Compound, Case, Method, Remark, Result
substitutional chlorine impurity (Cl_O) in amorphous In-Ga-Zn-O of composition In:Ga:Zn = 2:1:1, "3-fold O site, pre-defect bonds to In of 2.02/2.06/2.12 Å", DD-PBE0, a learned potential made the glass; not checked against measurements; one site in one model, "Fermi level, counted upwards from the conduction band minimum, at which the ion takes two electrons and parts into a neutral O vacancy and a distant ion (charge +1) -0.03 eV"
Y-doped polar orthorhombic HfO2 (Pca2₁) with Y on 12.5% of cation sites and charge-compensating vacancies on 3.12% of O sites, "(111) thin film, in-plane biaxial strain -2%, one Hf28Y4O62 quasirandom supercell, homogeneous ferroelectric switching along the Pbcm path in which O²⁻ penetrates the cation planes", r2SCAN+rVV10, -, mean travel of the anions relative to the cations 0.797 Å; effective charge of an anion over its travel -2.00 e
beta-Si3N4 (0001) (clean surface), "surface Si atom (bonded to 3 N, and to C of the adsorbate; 0.3 Å below the adsorbate-free surface's top heavy atom) beside reacted Mo(CO)6 (split into C5MoO5 (on N and Si) and CO (on N and Si)), adsorption density 0.67 nm⁻²", HSE06 ΔSCF on r2SCAN+rVV10 geometries, "its lab check passed, but had no case like this; the surface is metastable, as it has a lower form; other products may be lower", "core-level Si 2p3/2 binding energy (from the vacuum level of the adsorbate-free surface, calibrated to one measured line) 107.27 eV; core-level Si 2p3/2 binding-energy shift (relative to the substrate's own line) 0.46 eV"
SiH2I2 on amorphous Al2O3 (7.2 F per nm²), "adsorbed without dissociation, 0.90/nm²", r2SCAN+rVV10, "one small patch, and a learned potential made the glass; the surface is metastable, as it has a lower form", deformation energy of the surface 0.16 eV; deformation energy of the adsorbate 0.03 eV; interaction energy of the deformed adsorbate and surface -1.02 eV; nonlocal dispersion term of the adsorption energy -0.36 eV; zero-point energy change on adsorption 0.02 eV; highest harmonic wavenumber of the adsorbate 2306 cm-1